DFT results

r2SCAN+rVV10 shifted to the HSE06 gap run on CdCl2 (P-3m1) finished: onset of direct absorption at 1 per μm = 5.17 eV, theoretical onset above band gap = 0.17 eV, onset of direct absorption at 10 per μm = 5.88 eV, direct absorption at 589 nm = 0.00 per μm, efficiency of an ideal solar cell 0.5 μm thick by direct absorption = 0.0 %